Calculated properties

Calculations on BaCuAs [P6_3/mmc] with r2SCAN yield a N(E_F) divided by the mean N(E) on the emptier side of 0.15 and an emptier-side mean DOS ⟨N(E)⟩ of 0.41 per eV per atom. With r2SCAN, we obtain for Nb2MoOs [Fm-3m] a N(E_F) divided by the mean N(E) on the emptier side of 0.57 and an emptier-side mean DOS ⟨N(E)⟩ of 0.58 per eV per atom. With r2SCAN, we obtain for AgTaTe3 [Cmcm] a N(E_F) divided by the mean N(E) on the emptier side of 0.24 and an emptier-side mean DOS ⟨N(E)⟩ of 0.38 per eV per atom. With r2SCAN, we obtain for TmTa2Ru4Ga [P4/mmm] a N(E_F) divided by the mean N(E) on the emptier side of 0.22 and an emptier-side mean DOS ⟨N(E)⟩ of 0.46 per eV per atom.